First-principles data

With r²SCAN, we obtain for a free-standing (110) slab, 0.21 nm thick, of Al1 Rh1 [Pm-3m] (1 atomic layer) (remark: magnetic here, unlike the bulk, perhaps spuriously) a Fermi-level DOS per atom of 0.826 states/(eV atom). Calculations on Ta36Al24N40 in amorphous form (melt-quenched) with LDA on PBEsol geometries (remark: a learned potential made the glass) yield a DOS(E_F) of 0.33 states/(eV atom). With PBEsol on rescaled r2SCAN geometries, we obtain for a free-standing 1.19 nm thick (101) film of WSi2 [I4/mmm] (12 atomic layers, both faces Si-terminated and cut 0.99 Å above the next W layer) a Fermi-level DOS per atom of 0.461 states/(eV atom). With GGA-PBEsol, we obtain for O atoms randomly occupying interstitial sites in Si2 Ti1 [Fddd] (6.2 per 100 lattice sites) (remark: the interstitials may not be on their most stable site) a Fermi-level DOS per atom of 0.33 states/(eV atom). Calculations on N atoms randomly occupying interstitial sites in Cu [Fm-3m] (5.8 per 100 lattice sites) with r2SCAN on PBEsol geometries yield a Fermi-level DOS per atom of 0.30 states/(eV atom). Calculations on anti-site disordering in Al3 Lu1 [Pm-3m] (long-range order parameter 0.00, where 1 is ordered and 0 random) with GGA-PBEsol (remark: the lattice partly rebuilt itself on relaxing; a cell changed shape, which a film might not allow) yield a Fermi-level DOS per atom of 0.48 states/(eV atom) and an energy per atom relative to the perfect crystal of 0.221 eV atom⁻¹. Calculations on a free-standing 3.07 nm thick (111) film of CoSi2 [Fm-3m] (30 atomic layers, both faces Si-terminated and cut 0.77 Å above the next Co layer, with 8.2 F atoms/nm² adsorbed in an ordered layer on the top face) with PBEsol on rescaled r2SCAN geometries yield an electronic density of states D(E_F) per atom of the conducting material of 0.368 states/(eV atom). Calculations on O atoms randomly occupying interstitial sites in Ni1 Si2 [Fm-3m] (5.8 per 100 lattice sites) with GGA-PBEsol (remark: not fully relaxed) yield a Fermi-level DOS per atom of 0.29 states/(eV atom). With PBEsol on rescaled r2SCAN geometries, we obtain for a free-standing 1.13 nm thick (112) film of NbAs [I41md] (10 atomic layers, unlike faces with the top one Nb-terminated) (remark: functionals differ widely on its moments) a Fermi-level DOS per atom of 0.664 states/(eV atom). With LDA on PBEsol geometries, we obtain for randomly placed Al atoms on Nb sites in Al3Nb [I4/mmm] (D022 structure, 12.0 per 100 lattice sites, or 48% of the Nb sites) (remark: a cell changed shape, which a film might not allow) a Fermi-level DOS per atom of 0.37 states/(eV atom). With RPBE on rescaled r2SCAN geometries, we obtain for a free-standing (111) slab, 1.83 nm thick, of W [Im-3m] (20 atomic layers) a Fermi-level DOS per atom of 0.456 states/(eV atom). With r2SCAN on PBEsol geometries, we obtain for randomly distributed substitutional Pt on Al sites in Al3 Pt2 [P-3m1] (6.0 per 100 lattice sites, or 10% of the Al sites) a Fermi-level DOS per atom of 0.28 states/(eV atom). Calculations on a free-standing (100) slab, 0.84 nm thick, of Pt1 Si1 [Pnma] (12 atomic layers, both faces Si-terminated and cut 0.96 Å above the next Pt layer) with PBEsol on rescaled r2SCAN geometries yield a Fermi-level DOS per atom of 0.257 states/(eV atom). With r²SCAN, we obtain for a free-standing (100) slab, 0.72 nm thick, of Al1 Ni1 [Pm-3m] (5 atomic layers, both faces Al-terminated, with 6.1 O atoms/nm² adsorbed in an ordered layer on the top face) an electronic density of states D(E_F) per atom of the conducting material of 0.519 states/(eV atom). With GGA-PBEsol, we obtain for randomly distributed Mo vacancies in Mo2 N1 [I41/amd] (3.1 per 100 lattice sites, or 5% of the Mo sites) (remark: the perfect host distorts too; even the perfect host changes shape in PBEsol, so it may not keep this structure) a Fermi-level DOS per atom of 0.54 states/(eV atom). With r²SCAN, we obtain for a free-standing [100] NW (diameter 1.08 nm) of Co1 Si1 [P213] (38 atoms per repeat, as Co19Si19) (remark: magnetic here, unlike the bulk, perhaps spuriously; functionals differ widely on its moments) a Fermi-level DOS per atom of 0.226 states/(eV atom).